Crystal, Space group, Method, Result
AlAsHf2Ni2, No. 122, "Meep, on r²SCAN with the gap of HSE06", polarization extinction ratio (PER) of the wire grid at 365 nm 52.4 dB; wire-grid transmission for the passed polarisation at 365 nm 59 %
BeGaNS, No. 156, DFT (r2SCAN), G-modulus 89 GPa; Young's modulus (Y) 220 GPa